{"compound": "orthorhombic MgV3Si2O8", "space_group": "Cmcm", "method": "r2SCAN+U", "calculated density [g/cm3]": 4.35, "E_hull (compound itself excluded from the hull) [meV atom⁻¹]": 19}
{"compound": "LiNiO2", "space_group": "I41/a", "method": "r2SCAN+U", "calculated density [g/cm3]": 4.84, "E_hull (compound itself excluded from the hull) [meV atom⁻¹]": 4, "lab value": "LiNiO2 (R-3m): density 4.78 g/cm³"}
{"compound": "monoclinic Bi2Sn2O5", "space_group": "P21", "method": "r2SCAN+rVV10", "calculated density [g/cm3]": 8.17, "E_hull (compound itself excluded from the hull) [meV atom⁻¹]": 63, "cohesive energy (E_coh) [eV/atom]": 4.42, "density of states at the Fermi level [per eV per atom]": 0.07}
{"compound": "BeGeW2Te6", "space_group": "P-1", "method": "r2SCAN+rVV10", "calculated density [g/cm3]": 7.40, "E_hull (compound itself excluded from the hull) [meV atom⁻¹]": 38, "cohesive energy (E_coh) [eV/atom]": 4.11, "density of states at the Fermi level [per eV per atom]": 0.08}
{"compound": "monteponite (cadmium oxide)", "method": "r²SCAN", "calculated density [g/cm3]": 8.18, "cohesive energy (E_coh) [eV/atom]": 3.21, "lab value": "density 8.192 g/cm³ (cubic), cohesive energy 3.2 eV per atom (rocksalt)"}
{"compound": "monoclinic YMo4N5", "space_group": "P2/c", "method": "r²SCAN", "calculated density [g/cm3]": 7.44, "E_hull (compound itself excluded from the hull) [meV atom⁻¹]": 45, "cohesive energy (E_coh) [eV/atom]": 5.87, "density of states at the Fermi level [per eV per atom]": 0.25}
{"compound": "orthorhombic CoSe2 (cobalt diselenide)", "space_group": "Pnma", "method": "r²SCAN", "calculated density [g/cm3]": 6.89, "E_hull (compound itself excluded from the hull) [meV atom⁻¹]": 24, "cohesive energy (E_coh) [eV/atom]": 3.57, "density of states at the Fermi level [per eV per atom]": 0.36, "lab value": "CoSe2 (trogtalite, Pa-3): density 7.12 g/cm³ (calculated from X-ray cell)"}
{"compound": "Cu6Ga3P10", "space_group": "P-4m2", "system": "no spin", "method": "r2SCAN+rVV10", "calculated density [g/cm3]": 4.78, "cohesive energy (E_coh) [eV/atom]": 3.76, "density of states at the Fermi level [per eV per atom]": 0.239}